1. InGaZnO<sub>4</sub> (amorphous, quench rate = 3 K/ps), O atom (neighbours Ga at 1.87 Å (which has 4 O), Zn at 1.93 Å (4 O), Zn at 2.06 Å (4 O), Zn at 2.20 Å (4 O); 2.64 Å from the defect) at an O vacancy (charge +1; the missing O was bonded to 1 In, 1 Ga and 2 Zn; nearest metals Zn at 1.9 Å, Ga at 2.0 Å, In at 2.5 Å, Zn at 2.9 Å and Ga at 3.7 Å): HSE06 on r²SCAN geometries (remark: not checked against measurements; a learned potential made the glass; this form is never the stable one in HSE06) ¹⁷O Fermi contact term -59.9 MHz, ¹⁷O HFC tensor principal value of least magnitude -49.2 MHz, intermediate-magnitude ¹⁷O A-tensor principal component -49.4 MHz, largest-magnitude principal value of the ¹⁷O hyperfine tensor -80.9 MHz